At the r2SCAN+rVV10 level, BaIn2Sb2 (No. 194) shows an atomic volume of 35.3 Å³/atom. According to r2SCAN+rVV10, LiGaH4 (I-4) has a magnetic moment per atom of 0.00 Bohr magnetons per atom.